Within transition-state theory on r2SCAN+rVV10 (no better than guessing on published processes), the initial uptake of MoCl5 after the inhibitor aniline (100 Pa; a layer with a one-molecule gap in each cell wherever it stays) on bare C54-TiSi2(001) surface relative to amorphous SiO2 (OH density 4.1 nm⁻²) (at 10 Pa precursor) (remark: this method missed its lab check on sticking probabilities; first steps on ideal surfaces, not a film's selectivity; one patch of a glass that a learned potential made; the slab has a lower form; this approach missed its lab check on selectivity; uptake on SiO2 may be too low; uptake on TiSi2(001) is rough) is found to have a log10 of the uptake rate on TiSi2(001) over that on SiO2 (250 °C) of 1.0 and a log10 of the uptake rate on TiSi2(001) over that on SiO2 (400 °C) of 1.7.